Simulation summary

r2SCAN-D4//ωB97X-D3(BJ) gives the gas-phase dissociation AlMeCl2 → AlMeCl + Cl (remark: not checked against measurements) a 0 K bond dissociation energy of 5.03 eV.

B2GP-PLYP-D3(BJ)//ωB97X-D3(BJ) predicts that the gas-phase dissociation HiPr-fmd → iPr-fmd + H (parent molecule: N,N'-diisopropylformamidine) (remark: not checked against measurements) has a 0 K bond dissociation energy of 4.11 eV.

PBE0-D3(BJ)//ωB97X-D3(BJ) gives the gas-phase dissociation GaCpCl2 → GaCpCl + Cl (remark: not checked against measurements) a 0 K bond dissociation energy of 4.09 eV.

PBE0-D3(BJ)//ωB97X-D3(BJ) predicts that the gas-phase dissociation PdCpF → PdF + Cp (remark: not checked against measurements; a ground state's spin is unsure) has a 0 K bond dissociation energy of 2.28 eV.

r2SCAN-D4//ωB97X-D3(BJ) predicts that the gas-phase dissociation CuH(dmap) → CuH + dmap (dmap: 1-dimethylamino-2-propoxo) (remark: not checked against measurements) has a 0 K bond dissociation energy of 2.78 eV.

B2GP-PLYP-D3(BJ)//ωB97X-D3(BJ) gives the gas-phase dissociation Cl2 → Cl + Cl (parent molecule: chlorine) (remark: not checked against measurements) a 0 K bond dissociation energy of 2.28 eV.

B2GP-PLYP-D3(BJ)//ωB97X-D3(BJ) gives the dissociation of WHCl into WH and Cl in the gas phase (remark: not checked against measurements) a 0 K bond dissociation energy of 4.44 eV.

B2GP-PLYP-D3(BJ)//ωB97X-D3(BJ) gives the SiCl3 + OAc dissociation channel of the isolated SiCl3(OAc) molecule (remark: not checked against measurements) a 0 K bond dissociation energy of 4.94 eV.

ωB97M-V//ωB97X-D3(BJ) gives the gas-phase dissociation Ni(NMe2) → Ni + NMe2 (remark: not checked against measurements; the double hybrid and the other functionals disagree) a 0 K bond dissociation energy of 2.24 eV.

r2SCAN-D4//ωB97X-D3(BJ) gives the gas-phase dissociation Cu(allyl)2 → Cu(allyl) + allyl (remark: not checked against measurements) a 0 K bond dissociation energy of 1.80 eV.

B2GP-PLYP-D3(BJ)//ωB97X-D3(BJ) predicts that the gas-phase dissociation Rh(CO)(CNMe) → Rh(CO) + CNMe (CNMe: methyl isocyanide) (remark: not checked against measurements) has a 0 K bond dissociation energy of 1.92 eV.

PBE0-D3(BJ)//ωB97X-D3(BJ) gives the gas-phase dissociation AlMe(OH2) → AlMe + H2O (remark: not checked against measurements) a 0 K bond dissociation energy of 0.31 eV.

ωB97M-V//ωB97X-D3(BJ) predicts that the HfCl(NH2)2 + NH2 dissociation channel of the isolated HfCl(NH2)3 molecule (remark: not checked against measurements) has a 0 K bond dissociation energy of 4.66 eV.

r2SCAN-D4//ωB97X-D3(BJ) gives the gas-phase dissociation SbH2(SMe) → SbH(SMe) + H (remark: not checked against measurements) a 0 K bond dissociation energy of 2.56 eV.

B2GP-PLYP-D3(BJ)//ωB97X-D3(BJ) gives the gas-phase dissociation InMe(OAc) → InMe + OAc (remark: not checked against measurements) a 0 K bond dissociation energy of 2.85 eV.

r2SCAN-D4//ωB97X-D3(BJ) predicts that the gas-phase dissociation MoO2(OiPr) → MoO(OiPr) + O (remark: not checked against measurements) has a 0 K bond dissociation energy of 6.58 eV.